formula; symmetry; system; method; magnetic moment on the Ag atom [μ_B]; trace of the relaxation volume tensor [Å³]; minimum Ag-Hf distance [Å]
hexagonal Hf; P6_3/mmc, no. 194; interstitial Ag atom; r²SCAN; 0; 22.9; 2.49